Simulation summary

compound  case  functional  remark  result
polar orthorhombic (Pca21) Hf0.5Zr0.5O2 with Ba on 3.12% of the cation sites and compensating vacancies on 1.56% of the O sites  (001) film at -1% biaxial strain, one quasi-random Zr16Hf15BaO63 cell, uniform polarization reversal with oxygen crossing the cation planes, through Pbcm  HSE06 on r2SCAN+rVV10 geometries  not checked against measurements  switching barrier 163.2 meV per formula unit
monoclinic gallium oxide  Be incorporated on the Ga sublattice, Ga tetrahedral site, q = +1  r2SCAN + T-matrix  not checked against measurements; the defect's scattering is probably a little low; a charged defect's resonance can depend on the cell's size  lowest resonant phonon-scattering frequency (sharp or broad, from the scattering phase shifts) 2.8 THz
amorphous phase of In-Ga-Zn-O with 3:2:1 cation stoichiometry  Zn atom (neighbours O at 1.93, 1.98, 1.99 and 2.02 Å; nearest metal In at 2.93 Å), defect-free quenched configuration #7  r2SCAN ΔSCF  not checked against measurements; a learned potential made the glass  core-level Zn 2p binding-energy shift (relative to its element's mean in the defect-free film) 0.23 eV
amorphous phase of In-Ga-Zn-O with 3:1:1 cation stoichiometry  Zn atom (bonded to 6 O; to 5 O without the defect; 3.15 Å from the defect) at an O vacancy with one H 3.6 Å away (charge -1; as H on metal; the missing O was bonded to 2 In and 1 Zn; the metals nearest to the vacant site are In at 1.6 Å, In at 2.1 Å, In at 2.2 Å, Zn at 2.6 Å and Zn at 3.1 Å)  LAK on r2SCAN geometries  such values missed their lab check; a learned potential made the glass; it may ionize in a larger cell; metals trap two of the electrons, and in HSE06 such forms are almost never as stable as charge +1  quadrupole coupling C_Q of ⁶⁷Zn -12.2 MHz
a-In-Ga-O (cation ratio In:Ga = 2:1)  108 O atoms, defect-free quenched configuration #6  r2SCAN with semicore states  such values missed their lab check; a learned potential made the glass  mean size of the quadrupole coupling C_Q of ¹⁷O (over all) 3.79 MHz; mean size of the quadrupole coupling C_Q of ¹⁷O (over the 58 bonded to 3 metals) 4.87 MHz; mean size of the quadrupole coupling C_Q of ¹⁷O (over the 50 bonded to 4 metals) 2.54 MHz
PtSSe (Se-Pt-S from the bottom) on ZrS₂ bilayer with both layers on AbC sites  stacking notation starts at the bottom, capitals mark anions, common in-plane lattice imposed on the layers  LDA  not checked against measurements  valence band maximum relative to the vacuum above -6.488 eV; conduction band minimum relative to the vacuum above -6.187 eV
zinc-blende gallium antimonide  Ti incorporated on the Ga sublattice, net magnetization 1 μB (q = 0), 2 μB (q = -1)  DD-r2SCAN  -  transition level above valence band (0/-1) 0.47 eV; transition level below conduction band (0/-1) 0.23 eV
monoclinic zirconia  Ga incorporated on the Zr sublattice paired with Hf incorporated on the Zr sublattice, charge 0, spin 1/2, about C1 symmetry, nucleus: Hf with 7 O at 2.04 to 2.27 Å, part of the defect, 5.76 Å from the atom with the most spin  r2SCAN on HSE06 geometries  a lower, rearranged state exists  net spin on the atom (in its Voronoi cell) 0.000 electrons